trigonal Ti3Mo3C4Si2 [P-3m1]
functional: AM05
calculated band gap: 0.00 eV

monoclinic PbMg5S3Se3 [Cm], at p = 8 GPa
functional: GW (G₀W₀@PBE)
calculated band gap: 2.66 eV

Ca2SbPO6 [Fm-3m], at 12 GPa
functional: GLLB-SC
calculated band gap: 3.22 eV

W2MoS3Se3, 2D slab, strained +2% along both in-plane axes
functional: PBE0@PBE
calculated band gap: 2.53 eV

indium monotelluride, 2D slab
functional: GGA-PBE
calculated band gap: 1.37 eV

Al5As4Sb [I-4m2], +1% biaxial strain in the (001) plane, other dimensions held
functional: PBE+D3(BJ)
calculated band gap: 1.20 eV

rhombohedral AlVO3 [R3c]
functional: r2SCAN meta-GGA
calculated band gap: 0.32 eV

tetragonal HfZr2TiO8 [P-4m2]
functional: r2SCAN+rVV10
calculated band gap: 2.74 eV